[ωB97M-V/C-PCM//B3LYP-D4] aqueous-phase oxidation of the Si-Si bond of SiF3-Si(SiH3)2GeH3 (SiGe cluster model) by HO2⁻, 3 further explicit waters, etchant at 1 mol/L, multistep oxidation (remark: this method missed its lab check; no saddle was found, so a constrained structure stands in for it): Gibbs free energy of the first transition state (Si-O bond formation) relative to the separated reactants at 25 °C = 23.4 kJ/mol
[LC-ωPBE-D3(BJ)/SMD//B3LYP-D4] the aqueous cleavage of the Zr-O bond of ZrF3-OZr(OH)3 (a cluster model of ZrO2) by HF, 3 further explicit waters, etchant at 1 mol/L, a path on which the metal first binds the new group (remark: this method missed its lab check; includes the metal's uptake of water; the metal may hold too few waters; forms with a further bridge, which can be much lower, were left out): relative Gibbs energy of TS1 (Zr-F bond forming and H transfer, 25 °C, separated reactants taken as zero) = -67.0 kJ/mol, G(first intermediate) − G(separated reactants) at 25 °C (intermediate with the bond intact and a new non-water group on the metal) = -133.7 kJ/mol, Gibbs free energy of TS2 (2 H transfers) relative to the separated reactants at 25 °C = -74.1 kJ/mol, ΔG(separated reactants → Int2) at 25 °C, with the bond still intact and a new ligand other than water on the metal = -142.9 kJ/mol, free energy at 25 °C of the third activated complex (cleavage of the Zr-O bond) with the separated reactants taken as zero = -86.3 kJ/mol
[PBE0-D3(BJ)/SMD//B3LYP-D4] SiF3-C2H5 cluster (modelling a low-k film, as deposited or after a plasma) undergoing H3O⁺-assisted hydrolysis of its Si-C bond in water, 3 further explicit waters, etchant at 1 mol/L, associative path (remark: this method missed its lab check; in ωB97M-V/SMD it lies below a neighboring minimum, so is no barrier from that side; probably too high, as the hydronium must stay beside the bond): Gibbs free energy of the first transition state (Si-O bond formation) relative to the separated reactants at 25 °C = 69.8 kJ/mol
[PBE0-D3(BJ)/SMD//B3LYP-D4] the aqueous cleavage of the Ga-N bond of Ga(OH)2(H2O)-NHGa(OH)2(H2O) (a cluster model of GaN) by NH2OH (by its O), 3 further explicit waters, etchant at 1 mol/L, a path on which the metal first binds the new group (remark: this method missed its lab check; includes the metal's uptake of water; the metal may hold too few waters; forms with a further bridge, which can be much lower, were left out): Gibbs free energy of the first transition state (Ga-O bond formation) relative to the separated reactants at 25 °C = 20.6 kJ/mol